Calculations on TiBr4 adsorbed on Si(100)-(2×1), with one Cl on each dimer atom (coverage 0.85 per nm², intact) with r2SCAN+rVV10 yield a shortest nonbonded distance from adsorbate Ti to surface Cl of 3.90 Å and a largest change in Br-Ti bond length on adsorption of 0.007 Å.